Q: What does PBEsol ΔSCF on r2SCAN+rVV10 geometries give for an F atom (bonded to Ga and Zn of the surface) of reacted F2 (split into F (on Ga and Zn) and F (on Zn)) on InGaZnO₄ (amorphous, bare surface) (coverage 0.86 per nm²) (remark: its lab check passed, but had no case like this; one small patch, and a learned potential made the glass; other products may be lower)?
A: The core-level F 1s binding energy (from the vacuum level of the adsorbate-free surface, calibrated to one measured line) is 690.42 eV.

Q: What does RPBE//r2SCAN+rVV10 give for the etch step (*O)2SiF2 + H2S(g) → (*O)SiF2(SH) + *OH (H2S breaking the Si-O back bond) on geminal-silanol-terminated α-quartz SiO₂(0001) (9.7 OH nm⁻²) (1.44 nm² cell) (remark: not checked against measurements)?
A: The adsorption energy before reaction (negative if bound) is -0.15 eV and the reaction energy (from the separated reactants to the product) is 1.09 eV.

Task: estimate the rev-vdW-DF2 result for an 8-layer stack of H-MoTe2 in AbA BcB CaC AbA BcB CaC AbA BcB stacking (sites lettered from the bottom, anions in capitals) (remark: not checked against measurements).
Answer: lattice constant (fixed at the lone layer's) 3.523 Å, interlayer binding energy (per interface) 22.88 meV/Å², electrostatic potential step (vacuum above minus below) -407.0 mV and out-of-plane 2D polarization (positive upward) -3.604 pC/m

Task: estimate the HSE06 on r2SCAN geometries result for a Ga atom (bonded to 5 O; 3.80 Å from the defect) at an O vacancy holding two H (charge +2; as one H on metal and a hydroxyl; the missing O was bonded to 1 Ga and 3 Zn; nearest metals Ga at 1.7 Å, Zn at 2.1 Å, Zn at 2.2 Å, Zn at 2.7 Å and Ga at 3.0 Å) in amorphous 1:3:2 indium-gallium-zinc oxide (remark: such values missed their lab check; a learned potential made the glass; includes a lasting rearrangement of the glass).
Answer: quadrupole coupling C_Q of ⁷¹Ga -17.7 MHz

Task: estimate the binary-encounter-Bethe (BEB) theory on Hartree-Fock orbitals with an ωB97M-V threshold result for gaseous InCl2(NH3) (name: amminedichloroindium) (remark: not checked against measurements).
Answer: total electron-impact ionization cross section at 70 eV 13.3 Å², total electron-impact ionization cross section at 100 eV 12.9 Å², total electron-impact ionization cross section at 200 eV 10.2 Å², total electron-impact ionization cross section at 500 eV 6.11 Å² and total electron-impact ionization cross section at 1000 eV 3.74 Å²

Task: estimate the HSE06-D3//r2SCAN+rVV10 result for F₂ on Cl-terminated Si₀.₅Ge₀.₅(100)-(2×1), with one Cl per dimer atom (coverage 0.82 per nm², reacted: split into 2 × F (on Si), 1 F-F bond opened) (remark: not checked against measurements; one random arrangement of the alloy; other products may be lower).
Answer: reactive adsorption energy from the gas (negative if exothermic) -6.72 eV

Q: What does r2SCAN+rVV10 give for an isolated slab with 8 metal-atom layers built from bulk ferroelectric Pca21 HfO₂ in the (011) orientation (polar axis c, with 1 × (Cl⁻ added on the positive face and H⁺ added on the negative face) per 37 Å² cell) (remark: not checked against measurements)?
A: The spacing between cation layers 1 and 2 (counted from the polarization's positive face) is 1.394 Å, the spacing between cation layers 2 and 3 (counted from the polarization's positive face) is 1.962 Å, the spacing between cation layers 3 and 4 (counted from the polarization's positive face) is 1.722 Å, the spacing between cation layers 4 and 5 (counted from the polarization's positive face) is 1.820 Å, the spacing between cation layers 5 and 6 (counted from the polarization's positive face) is 1.738 Å and the spacing between cation layers 6 and 7 (counted from the polarization's positive face) is 1.861 Å.

Q: What does RPBE + Boltzmann transport with electron-phonon scattering give for LiRh₃ (Imm2, no. 44) (axes a < c < b) (remark: the same calculation in r2SCAN missed its lab check on Hall coefficients for a constant mean free path; so anisotropic that a polycrystal's value can lie far from the mean)?
A: The ordinary weak-field Hall coefficient at 295 K (negative if electron-like) (field along a) is 1.06 ×10⁻¹⁰ m³/C, the ordinary weak-field Hall coefficient at 295 K (negative if electron-like) (field along b) is 1.37 ×10⁻¹⁰ m³/C, the ordinary weak-field Hall coefficient at 295 K (negative if electron-like) (field along c) is 1.76 ×10⁻¹⁰ m³/C, the ordinary weak-field Hall coefficient at 295 K (negative if electron-like) (averaged over directions) is 1.40 ×10⁻¹⁰ m³/C and the phonon-limited Hall mobility at 295 K (from the means over directions) is 11 cm²/(V s).

Q: What does RPA@PBEsol//r2SCAN+rVV10 give for bare Pd(111) with adsorbed AlMe2Cl (coverage 0.95 per nm², intact) (remark: not checked against measurements; partly dissociated, with a bond stretched by over 18%; counts from the monomer, though the vapour can be largely dimers)?
A: The adsorption energy (negative if bound) is -1.68 eV.

Task: estimate the transition-state theory on rev-vdW-DF2//r2SCAN+rVV10 result for HfCl4 adsorbed on a full inhibitor layer of butylphosphonic acid (bound by BuPO3H2 + OH* → PC4H10O3* + H2O; 4.5 per nm²) on hydroxylated m-ZrO₂(-111) with 4.5 bridging OH/nm² (1.33 nm² cell) (remark: not checked against measurements; the reference layer relaxed to a lower form; with estimated vibrations).
Answer: Arrhenius activation energy of molecular desorption (250 °C) 0.96 eV, log10 of the rate constant of molecular desorption in s⁻¹ (150 °C) 5.9, log10 of the rate constant of molecular desorption in s⁻¹ (250 °C) 8.1 and log10 of the rate constant of molecular desorption in s⁻¹ (350 °C) 9.5

Q: What does r2SCAN with semicore states give for a Ga atom (bonded to 4 O at 1.79 to 1.89 Å) in amorphous Ga-Zn-O with Ga:Zn = 2:1 (defect-free, quenched sample 2) (remark: such values missed their lab check; a learned potential made the glass)?
A: The quadrupole coupling C_Q of ⁷¹Ga is 17.1 MHz.

Task: estimate the PBE0-D3(BJ)//ωB97X-D3(BJ) result for the gas-phase reaction C6H5NH2 + Si(NH2)4 → NH3 + Si(NH2)3(NHC6H5) (second reactant: a molecular model of an amino group; surface modeled: silicon nitride) (remark: not checked against measurements).
Answer: activation enthalpy at 298 K (from separated reactants, singlet path) 100.5 kJ/mol

Task: estimate the r2SCAN+rVV10//rev-vdW-DF2 result for the reaction tmm* + O* → CH2C(CH)CH2* + OH* on Ru(10-15) (tmm: trimethylenemethane) (remark: the same calculation in rev-vdW-DF2 missed its lab check).
Answer: activation barrier from the separately adsorbed reactants 1.69 eV

Task: estimate the scalar-relativistic r2SCAN result for a free pair of neutral cobalt and molybdenum atoms (lowest electronic state found).
Answer: highest occupied orbital energy (0.6 Å apart) -3.81 eV, highest occupied orbital energy (0.7 Å apart) -4.14 eV, highest occupied orbital energy (0.8 Å apart) -4.20 eV, highest occupied orbital energy (0.9 Å apart) -3.61 eV, highest occupied orbital energy (1 Å apart) -3.56 eV and highest occupied orbital energy (1.1 Å apart) -3.49 eV

Q: What does r2SCAN+rVV10//rev-vdW-DF2 give for Al(CH₃)₂Cl adsorbed on the Mo(321) surface (remark: the same calculation in rev-vdW-DF2 missed its lab check on binding energies; some starts fell apart, so it may be short-lived)?
A: The harmonic free energy of adsorption at 10 Pa (200 °C) is -1.71 eV, the harmonic free energy of adsorption at 10 Pa (300 °C) is -1.41 eV and the harmonic free energy of adsorption at 10 Pa (400 °C) is -1.12 eV.

Task: estimate the r2SCAN+rVV10 result for EtCOOH adsorbed on Si(100)-(2×1), with one Cl on each dimer atom (coverage 0.85 per nm², reacted: 1 of its O on 1 Si, 1 of its C on 1 Si, inserted into a surface bond, and in the surface 1 Si-Si bond opened) (remark: not checked against measurements; other products may be lower).
Answer: reactive adsorption energy from the gas (negative if exothermic) -0.35 eV

Q: What does PBE0-D3(BJ)/SMD//B3LYP-D4 with no outer waters give for the aqueous conversion of [Ba(H3SiO4)(H2O)7]⁺ (dodecahedral, singlet, ligand bound by 1 OH, protonated at O ×2 and coordinated O) to [Ba(H3SiO4)(H2O)8]⁺ (capped square antiprismatic, singlet, ligand bound by 1 OH, protonated at O ×2 and coordinated O) (balanced by liquid water; ligand, in any protonation state: silicate) (remark: not checked against measurements)?
A: The standard Gibbs energy change at 25 °C is 8.3 kJ/mol.

Task: estimate the PBE0-D3(BJ)//ωB97X-D3(BJ) result for the gas-phase dissociative electron attachment e⁻ + MeN=CH2 → CH3NCH + H⁻ (parent molecule: N-methylmethanimine) (remark: not checked against measurements).
Answer: thermochemical threshold energy at 0 K 3.39 eV

Task: estimate the r2SCAN result for the complex formed by W on a lattice site and a vacancy in hcp Ti (in the lowest form on its migration path) (remark: a rival form or path lies close; the same calculation in PBEsol missed its lab check).
Answer: lowest principal value of the elastic dipole (positive if it expands the crystal) -8.3 eV, middle principal value of the elastic dipole (positive if it expands the crystal) -7.3 eV and highest principal value of the elastic dipole (positive if it expands the crystal) -4.4 eV

Q: What does harmonic transition-state theory on optB88-vdW//rev-vdW-DF2 give for the fragmentation of surface-bound MoO(NH₂) into surface-bound MoO and NH₂ on the (001) face of beta-Mo₂N terminated by molybdenum and nitrogen (remark: the same calculation in rev-vdW-DF2 missed its lab check on barriers)?
A: The log10 of the forward rate constant in s⁻¹ (200 °C) is -0.6, the log10 of the forward rate constant in s⁻¹ (300 °C) is 1.8, the log10 of the forward rate constant in s⁻¹ (400 °C) is 3.5 and the log10 of the backward rate constant in s⁻¹ (300 °C, per site at unit coverages) is 11.6.

Q: What does LAK on r2SCAN geometries give for 4H-SiC (P63mc) with Bi on 1.56% of the Si sites (7.6×10²⁰ cm⁻³) (periodic array of neutral dopants, site beside 4 C (quasi-cubic), at the undoped r2SCAN lattice, site symmetry 3m, no spin-orbit coupling) (remark: not checked against measurements; another form is close in energy, and other methods may prefer it)?
A: The mean energy of the minority-spin Bi s level in the conduction band (above the valence band edge) is 3.07 eV, the bottom of the minority-spin Bi s level in the conduction band (above the valence band edge) is 2.66 eV, the top of the minority-spin Bi s level in the conduction band (above the valence band edge) is 3.30 eV, the filling of the minority-spin Bi s level in the conduction band is 21 % and the share on Bi of the minority-spin Bi s level in the conduction band is 29 %.

Q: What does rev-vdW-DF2 give for the surface reaction Ni(C₂H₅)Cl(ads) + H(ads) → NiCl(ads) + C₂H₆(ads) on Al/Ni-terminated NiAl(110) (remark: the saddle is only one stage's, and another may be higher; DFT didn't follow the whole path)?
A: The Ni-C distance in the transition state (breaking bond) is 2.02 Å, the C-H distance in the transition state (forming bond) is 1.61 Å, the magnitude of the transition state's imaginary frequency (rigid slab) is 510 cm-1, the net Bader charge on the adsorbate in the transition state is -0.77 e and the zero-point correction to the forward barrier is 0.03 eV.

Q: What does r2SCAN+rVV10 give for the etch step HCl(g) → Cl (on 1 Ge) + H (on 1 O) (HCl splitting its H-Cl bond, starting over Ge and O) on clean rutile-type GeO₂(110) (1.07 nm² cell) (remark: sensitive to the slab's thickness)?
A: The highest occupied level of the slab (before the step, relative to vacuum) is -8.28 eV, the lowest unoccupied level of the slab (before the step, relative to vacuum) is -6.02 eV and the change in the cell's outward dipole (with the products adsorbed, from the surface before the step) is 0.08 e Å.

Task: estimate the LDA on r2SCAN+rVV10 geometries result for a (001)-oriented ferroelectric PbTiO₃ film (P4mm) sandwiched between short-circuited rhodium-terminated RhAl(001) electrodes (16 cation planes thick, ending in TiO2 below and PbO above, CsCl-type RhAl strained to fit the film, abrupt single-domain model) (remark: not checked against measurements; the electrode is strained by up to 7.8%).
Answer: energy difference between the polarities (polarized up minus down) -0.11 J/m²